* KNiCoF6 in C2: r2SCAN+U per-atom electron population of the occupied F(2p) states 5.7, mean energy of the filled fluorine 2p states measured from the valence band edge -2.71 eV
* tetragonal Ba2HfTiO6 in No. 99, Fe_{Hf}, in the growth that favours it most: r2SCAN with HSE06 band edges formation energy ΔE_f with the Fermi level at the center of the bandgap 0.11 eV
* cubic TiFeCoGa in No. 216: GW (G₀W₀@HSE06) calculated E_g 0.62 eV
* tetragonal TaRuPt2 in No. 139: DFT-r2SCAN main component V_zz of the EFG tensor at Pt -5.44 ×10²¹ V/m², platinum electric field gradient (EFG) asymmetry parameter 0.00
* triclinic RbAgOsCl6 in No. 1: r2SCAN+rVV10 m_e* (DOS) 3.5 m₀, effective density of states in the conduction band at room temperature 1.6e+20 cm^-3, spacing of the two lowest conduction bands in the spin channel of the CBM 0.07 eV, separation between the spin-up and spin-down conduction band minima 0.14 eV, effective mass of holes 7.6 m₀, density of states effective mass of holes 4.3 m₀
* a-SiO2/W3Zr interface: DFT-r2SCAN (remark: a learned potential made the glass) unrelaxed W_sep 2.034 J/m2
* tetragonal VMnRuGa in No. 99: r2SCAN + SOC m_orb(Ru) for M ∥ a 0.022 Bohr magnetons, m_orb(Ga) for M ∥ a -0.001 Bohr magnetons
* tetragonal Hf2NbFe in No. 123: r2SCAN + SOC anisotropy constant K 1.00 MJ/m³, magnetocrystalline anisotropy energy 0.45 meV per magnetic atom
* KNa2HgF8 in P2/m: DFT-HSE06 calculated E_g 2.65 eV
* 3C-AlN: DFT-r2SCAN max. EO coefficient r_ij 0.90 pm/V, (n³r)_max 8.03 pm/V, max. EO figure of merit n³r/ε_r (ε_r parallel to the field) 1.00 pm/V
* monoclinic Cs8Au3Br4 in No. 12: r2SCAN+rVV10 shifted to the HSE06 gap birefringence in the long-wavelength limit 0.363, photon energy hν at the 1 per micron onset of direct absorption 0.53 eV
* rhombohedral LaAlO3 in R-3c, O vacancy: DFT-r2SCAN (+/2+) charge transition level above the VBM 2.73 eV, (0/+) charge transition level above the VBM 3.17 eV